Z-phase NbCrN (111) surface, terminated by NbN over Cr
functional: DFT (r2SCAN)
mean of the two principal surface stresses (tension positive): 1.6 N/m

RhBa4O6 (11-20) surface [R-3c], terminated by 2 Ba over 2 O
functional: DFT (r2SCAN)
mean of the two principal surface stresses (tension positive): 0.8 N/m

Ba3CoNb2O9 [P-3m1], (01-12) surface, ending in half a plane of O over BaNbO
functional: r2SCAN+U
mean of the two principal surface stresses (tension positive): 0.8 N/m

hcp Tc [P63/mmc], (10-10) surface, ending in Tc over Tc
functional: DFT (r2SCAN)
mean of the two principal surface stresses (tension positive): 3.5 N/m

Mo2N (100) surface [Pbcn], terminated by half a layer of N over 2 Mo
functional: DFT (r2SCAN)
mean of the two principal surface stresses (tension positive): 0.9 N/m

BePd3 (021) surface [Cmcm], terminated by Pd over Be
functional: DFT (r2SCAN)
mean of the two principal surface stresses (tension positive): 2.6 N/m

Bi2SeS2 (011) surface [Immm], terminated by S over Bi
functional: r2SCAN+rVV10
mean of the two principal surface stresses (tension positive): 0.5 N/m

PdBa (010) surface [Cmcm], terminated by Ba over Pd
functional: DFT (r2SCAN)
mean of the two principal surface stresses (tension positive): 0.8 N/m